Simulation summary

[DFT-LDA] Co2NiGe6 (space group P-3m1, no. 164): formation energy from the elements = -0.26 eV atom⁻¹
[RPBE+D3] In7AlAs8 (space group Pmm2) (remark: doubtful: it includes the strain energy of another functional's geometry): formation energy from the elements = -0.28 eV atom⁻¹